Calculated properties

Compound & Case & Method & Remark & Result \\
\hline
near-interface O vacancy with 2 N substituted for 2 O beside it, for amorphous SiO2 on amorphous InGaZnO4 & within non-crystalline InGaZnO4, 0.8 Å from interface no. 1 & r2SCAN meta-GGA & one site in one model; one charge is only metastable; includes a wider rearrangement of the stack; an unsure charge correction; the same calculation in HSE06 missed its lab check & thermodynamic transition level ε(+4/+3) relative to the valence band maximum of amorphous InGaZnO4 1.82 eV \\
an O vacancy near the interface of amorphous Al2O3 on amorphous InGaZnO4 & 2.0 Å into the amorphous Al2O3 from interface 1 & TASK & one site in one model; a lower structure may be missing; the same calculation in HSE06 missed its lab check & thermodynamic transition level ε(+2/0) relative to the valence band maximum of amorphous InGaZnO4 2.13 eV \\